Computed values

When sample 1 of the contact of amorphous Ti₀.₅₀Si₀.₅₀ on silicon with Si replaced by B at plane 5, site 4 (4 Si neighbours) is calculated with r2SCAN (VASP, relaxed), the energy of segregation from the bulk is -0.468 eV, the n-SBH change is 0.839 eV and the change in volume relative to the undoped structure is -12.0 Å³.

When a substitutional arsenic impurity at the a-Ti₀.₅₀(Si,Ge)0.50-on-Si₀.₅Ge₀.₅ contact (sample 12, atomic plane 2, Si site 2, first shell of 2 Ge and 2 Si) is calculated with PET-MAD (a learned potential, unrelaxed), the energy of segregation from the bulk is -0.159 eV.

When S in a void of the film (site 3, with 2 Ti and 4 Ge as neighbours) at a contact of amorphous Ti0.50(Si,Ge)0.50 on Si0.5Ge0.5, wide sample 3 is calculated with PET-MAD (a learned potential, unrelaxed), the energy of segregation from the bulk is 0.000882 eV.

We ran PET-MAD (a learned potential, unrelaxed) on As for Si in plane 1 (site 5, with 1 Ti and 4 Si as neighbours) at a contact of amorphous Ti0.50Si0.50 on Si, wide sample 6 and found that its energy of segregation from the bulk is -0.0266 eV.